{"compound": "monoclinic Mn3Cu2O8", "space_group": "C2/m", "method": "r2SCAN+U", "bulk modulus divided by modulus of rigidity": 2.10, "P-wave velocity V_P [km s⁻¹]": 6.98, "transverse speed of sound [km s⁻¹]": 3.76, "Debye sound velocity v_D [km s⁻¹]": 4.20, "Debye characteristic temperature [K]": 579, "minimum lattice thermal conductivity κ_min [W/(m·K)]": 1.7}
{"compound": "monoclinic ordered Sr0.2Ca0.8Se", "space_group": "C2/m", "method": "r2SCAN+rVV10 shifted to the HSE06 gap", "direct absorption onset at α = 1 μm⁻¹ [eV]": 3.85, "computed excess of the optical onset over the energy gap [eV]": 0.87, "direct absorption onset at α = 10 μm⁻¹ [eV]": 3.96, "α_direct at λ = 589 nm [per μm]": 0.00, "ideal solar conversion efficiency of a 0.5 micron thick PV cell without phonon-assisted absorption [%]": 0.2}
{"compound": "orthorhombic BiBa4SbO8", "space_group": "Cmmm", "method": "r2SCAN", "conduction-band effective mass along a [mₑ]": 0.33, "c-axis electron effective mass [mₑ]": 0.61, "electron effective mass along b [mₑ]": 1.1}
{"compound": "cubic WTaO6", "space_group": "Fm-3m", "method": "r2SCAN", "modulus of rigidity (G) [GPa]": 105, "E-modulus [GPa]": 274, "Poisson's ratio ν": 0.30, "D_calc [g/cm³]": 6.65, "bulk modulus under hydrostatic loading [GPa]": 229, "universal anisotropy index A^U": 3.8}
{"compound": "Pd8Au2Te", "space_group": "C2/m", "method": "r2SCAN", "real part of the relative permittivity at 633 nm": -9.4, "imaginary relative permittivity (2nk) at 633 nm": 21}
{"compound": "Rb3GdI4Br2", "space_group": "C2", "method": "r2SCAN+rVV10", "m* of holes at 16° from the normal to (001) [mₑ]": 2.3, "hole effective mass m_h* at 16° from [100] [mₑ]": 7.9, "hole effective mass along [010] [mₑ]": 43}
{"compound": "tetragonal Mg6CaSi2", "space_group": "P4/mmm", "method": "r2SCAN", "bulk resistivity times mean free path along the axis where the product is largest [×10⁻¹⁶ Ω m²]": 18.1}
{"compound": "rhombohedral AgPd3Mg4", "space_group": "R-3m", "method": "r2SCAN", "Mg–Pd nearest-neighbor distance [Å]": 2.71, "Mg–Ag nearest-neighbor distance [Å]": 2.78}
{"compound": "hexagonal Co6Fe6Y2P7", "space_group": "P-6", "method": "r2SCAN", "ħω_p [eV]": 1.28, "RMS Fermi velocity [×10⁵ m/s]": 1.43, "bulk resistivity × electron mean free path [×10⁻¹⁶ Ω m²]": 47.7, "minimum plasma frequency [eV]": 0.74, "ħω_p (max) [eV]": 1.96, "ρλ along the most favorable axis [×10⁻¹⁶ Ω m²]": 21.8}
{"compound": "tetragonal GaInCu2Pd2Ti2", "space_group": "P-4m2", "method": "r2SCAN", "average Ti Bader charge [e]": 1.42, "average Pd Bader charge [e]": -1.14, "average Cu Bader charge [e]": -0.43, "average In Bader charge [e]": 0.13, "average Ga Bader charge [e]": 0.15}
{"compound": "RbBeInF6", "space_group": "P21/m", "method": "r2SCAN shifted to the HSE06 gap", "direct absorption onset at α = 1 μm⁻¹ [eV]": 7.66, "computed excess of the optical onset over the energy gap [eV]": 0.33, "direct absorption onset at α = 10 μm⁻¹ [eV]": 7.93, "α_direct at λ = 589 nm [per μm]": 0.00, "ideal solar conversion efficiency of a 0.5 micron thick PV cell without phonon-assisted absorption [%]": 0.0}
{"compound": "AgAu6Al", "space_group": "P4/mmm", "method": "r2SCAN", "ΔE_f [eV atom⁻¹]": -0.13}
{"compound": "tetragonal Re3U5C8", "space_group": "P4/mbm", "method": "r2SCAN", "DOS at E_F with SOC [per eV per atom]": 0.81}
{"compound": "LaWN3", "space_group": "C2/c", "method": "r2SCAN", "N 2p PDOS per atom integrated over occupied states": 4.0, "nitrogen 2p band centre (filled states only, valence band top at zero) [eV]": -2.04}
{"compound": "tetragonal Sn4AuPt3Ca2", "space_group": "P-4m2", "method": "r2SCAN", "bulk resistivity times mean free path along the axis where the product is largest [×10⁻¹⁶ Ω m²]": 44.8}
{"compound": "C6H4BO2Cl", "space_group": "C2/c", "method": "r2SCAN+rVV10", "C–H nearest-neighbor distance [Å]": 1.08, "B–O nearest-neighbor distance [Å]": 1.38, "smallest carbon–carbon separation d_min [Å]": 1.38, "B–Cl nearest-neighbor distance [Å]": 1.74}
{"compound": "Ca4MgB3N6", "space_group": "Im-3m", "method": "r2SCAN", "modulus of rigidity (G) [GPa]": 43.3, "E-modulus [GPa]": 113, "Poisson's ratio ν": 0.31, "D_calc [g/cm³]": 2.78, "bulk modulus under hydrostatic loading [GPa]": 98.5, "universal anisotropy index A^U": 0.11}
{"compound": "monoclinic Al2CaSiO6", "space_group": "C2/c", "method": "r2SCAN shifted to the HSE06 gap", "refractive index extrapolated to infinite wavelength": 1.57, "optical permittivity ε_opt": 2.46, "index of refraction at 589 nm": 1.58, "optical anisotropy Δn in the long-wavelength limit": 0.034, "589 nm birefringence": 0.035, "V-number": 66, "experiment": "refractive index 1.735 (clinopyroxene, at 589 nm, greatest principal value)"}
{"compound": "monoclinic Ga2Cu5S7", "space_group": "C2", "method": "r2SCAN", "bulk resistivity times mean free path along the axis where the product is largest [×10⁻¹⁶ Ω m²]": 25.5}
{"compound": "orthorhombic Ir4MnNb3", "space_group": "Pmma", "method": "r2SCAN", "Mn-site V_zz [×10²¹ V/m²]": -1.49, "asymmetry parameter η of the Mn EFG tensor": 0.43, "abs(C_Q) for Mn [MHz]": 11.9, "highest-frequency Mn NQR line [MHz]": 3.46}
{"compound": "triclinic V4MnCu3O14", "space_group": "P1", "method": "r2SCAN+U", "Mn-site V_zz [×10²¹ V/m²]": 4.23, "asymmetry parameter η of the Mn EFG tensor": 0.29, "abs(C_Q) for Mn [MHz]": 33.8, "highest-frequency Mn NQR line [MHz]": 9.97}
{"compound": "tetragonal CuNb5", "space_group": "P4/mmm", "method": "r2SCAN", "bulk resistivity times mean free path along the axis where the product is largest [×10⁻¹⁶ Ω m²]": 12.5}
{"compound": "orthorhombic ZnNbTa", "space_group": "Cmmm", "method": "r2SCAN", "interband part of Im ε(ω) at a photon energy of 0.5 eV": 96, "interband part of Im ε(ω) at a photon energy of 0.75 eV": 57, "interband part of Im ε(ω) at a photon energy of 1 eV": 38, "interband part of Im ε(ω) at a photon energy of 1.25 eV": 31, "interband part of Im ε(ω) at a photon energy of 1.5 eV": 28, "interband part of Im ε(ω) at a photon energy of 2 eV": 27}
{"compound": "tetragonal Ga3Ru2Ni", "space_group": "P4/mmm", "method": "r2SCAN", "Fermi-level DOS projected onto Ni 3d orbitals (per eV per Ni atom)": 0.38, "Fermi-level DOS projected onto Ru 4d orbitals (per eV per Ru atom)": 0.96, "Fermi-level DOS projected onto Ga 4s orbitals (per eV per Ga atom)": 0.012, "Fermi-level DOS projected onto Ga 4p orbitals (per eV per Ga atom)": 0.12}
{"compound": "Y4BiN3", "space_group": "P63/mmc", "method": "r2SCAN", "C11 [GPa]": 219, "C12 [GPa]": 82.9, "C13 [GPa]": 71.3, "C33 [GPa]": 222, "C44 [GPa]": 68.3}
{"compound": "monoclinic ZnLi4Br6", "space_group": "Cc", "method": "HSE06", "computed energy band gap [eV]": 5.42}
{"compound": "tetragonal ZrScN2", "space_group": "P4/mmm", "method": "r2SCAN", "Fermi-level DOS projected onto Sc 3d orbitals (per eV per Sc atom)": 0.29, "Fermi-level DOS projected onto Zr 4d orbitals (per eV per Zr atom)": 0.40, "Fermi-level DOS projected onto N 2p orbitals (per eV per N atom)": 0.073}
{"compound": "orthorhombic Al2ZnAu6", "space_group": "Fmmm", "method": "r2SCAN", "interband part of Im ε(ω) at a photon energy of 0.5 eV": 29, "interband part of Im ε(ω) at a photon energy of 0.75 eV": 38, "interband part of Im ε(ω) at a photon energy of 1 eV": 32, "interband part of Im ε(ω) at a photon energy of 1.25 eV": 25, "interband part of Im ε(ω) at a photon energy of 1.5 eV": 21, "interband part of Im ε(ω) at a photon energy of 2 eV": 12}
{"compound": "rhombohedral CeK2Te3O12", "space_group": "R-3m", "method": "r2SCAN", "in-plane (ab) hole effective mass [mₑ]": 3.9, "effective hole mass along the crystallographic c axis [mₑ]": 1.3}
{"compound": "monoclinic VNbO4", "space_group": "P2/c", "method": "r2SCAN+U", "average Nb Bader charge [e]": 2.87, "average V Bader charge [e]": 2.01, "average O Bader charge [e]": -1.22}
{"compound": "monoclinic AgSbCl4", "space_group": "C2/c", "method": "r2SCAN+rVV10", "m_e* (⊥ ab) [mₑ]": 0.60, "conduction-band effective mass along a [mₑ]": 2.6, "electron effective mass along b [mₑ]": 4.5}
{"compound": "rhombohedral AgPd2NiSc4", "space_group": "R-3m", "method": "r2SCAN", "reflectivity at 450 nm [%]": 28, "reflectivity at 550 nm [%]": 38, "reflectivity at 633 nm [%]": 48, "reflectivity at 650 nm [%]": 50}